Task: estimate the DFT (PBEsol) result for PtRh$_{2}$Ru (No. 123).
Answer: density of states within about 0.2 eV of the Fermi energy 0.999 states/eV per atom, mean Fermi speed 5.010 10⁵ m/s, G$_{Hill}$ 169.3 GPa, modulus of elasticity (Hill average) 428.8 GPa, C11 596.8 GPa and C12 121.2 GPa

Q: What does hybrid DFT (HSE06) give for AlNiCu2 (Pmm2)?
A: The density of states within about 0.2 eV of the Fermi energy is 0.269 states/eV per atom and the mean Fermi speed is 8.772 10⁵ m/s.

Task: estimate the DFT-LDA result for YCuZnAl (R3m).
Answer: density of states within about 0.2 eV of the Fermi energy 0.561 states/eV per atom and mean Fermi speed 4.829 10⁵ m/s

Task: estimate the DFT (PBEsol) result for Zr4RhGe (I422).
Answer: density of states within about 0.2 eV of the Fermi energy 0.969 states/eV per atom, G$_{Hill}$ 36.61 GPa, modulus of elasticity (Hill average) 100.7 GPa, C11 197.3 GPa, C12 106.0 GPa and C13 111.9 GPa

Task: estimate the DFT (PBEsol) result for anti-ThCr2Si2-type BiLa$_{2}$O$_{2}$ (+0.8% biaxial strain in the (001) plane).
Answer: density of states within about 0.2 eV of the Fermi energy 0.161 states/eV per atom, energy relative to the unstrained structure 1.253 meV atom⁻¹ and mean in-plane stress σ$_{∥}$ (positive = tensile) 1.064 GPa

Task: estimate the DFT (r2SCAN) result for In$_{2}$Hg$_{2}$Sr (No. 139).
Answer: density of states within about 0.2 eV of the Fermi energy 0.355 states/eV per atom

Q: What does AM05 give for In$_{3}$SbP$_{2}$As$_{2}$ (No. 38) (on the lattice of In3GaP2As2)?
A: The density of states within about 0.2 eV of the Fermi energy is 0.247 states/eV per atom.

Q: What does hybrid DFT (HSE06) give for A15 V3Ir (Pm-3n) (+2.25% shear strain between [001] and [110])?
A: The density of states within about 0.2 eV of the Fermi energy is 0.345 states/eV per atom, the energy relative to the unstrained structure is 2.684 meV atom⁻¹ and the τ is 2.836 GPa.

Q: What does optB86b-vdW give for Al$_{2}$CuNiRu$_{2}$Ti$_{2}$ (No. 115)?
A: The density of states within about 0.2 eV of the Fermi energy is 0.719 states/eV per atom.

Q: What does optB88-vdW give for YFe2Ga2C (P4/mmm) (-3% biaxial strain in the (001) plane)?
A: The density of states within about 0.2 eV of the Fermi energy is 0.575 states/eV per atom, the energy relative to the unstrained structure is 31.86 meV atom⁻¹ and the mean in-plane stress σ$_{∥}$ (positive = tensile) is -12.93 GPa.

Task: estimate the DFT-LDA result for Al$_{2}$NiPt$_{3}$Y$_{2}$ (No. 156).
Answer: density of states within about 0.2 eV of the Fermi energy 0.531 states/eV per atom

Task: estimate the vdW-DF-C09 result for SnLiSb (No. 156) (remark: doubtful: it relaxed to a cell whose proportions differ from the given one's by over 8%).
Answer: density of states within about 0.2 eV of the Fermi energy 0.184 states/eV per atom, mean Fermi speed 6.578 10⁵ m/s, G$_{Hill}$ 13.89 GPa, modulus of elasticity (Hill average) 35.64 GPa, C11 59.26 GPa and C12 26.50 GPa

Task: estimate the optB88-vdW result for Ir$_{2}$Ni (No. 164).
Answer: density of states within about 0.2 eV of the Fermi energy 1.390 states/eV per atom and mean Fermi speed 3.772 10⁵ m/s

Q: What does MS2 give for PbTa$_{2}$ (No. 139) (-3.6% biaxial strain in the (110) plane, other dimensions held)?
A: The density of states within about 0.2 eV of the Fermi energy is 0.384 states/eV per atom, the mean Fermi speed is 5.378 10⁵ m/s, the energy relative to the unstrained structure is 69.37 meV atom⁻¹ and the mean in-plane stress σ$_{∥}$ (positive = tensile) is -17.61 GPa.

Task: estimate the DFT-LDA result for Ru$_{2}$TaMg (No. 225).
Answer: density of states within about 0.2 eV of the Fermi energy 0.708 states/eV per atom and mean Fermi speed 4.268 10⁵ m/s

Q: What does OFR2 give for TiRhSn (P63/mmc) (on the lattice of TiRhGe)?
A: The density of states within about 0.2 eV of the Fermi energy is 0.602 states/eV per atom.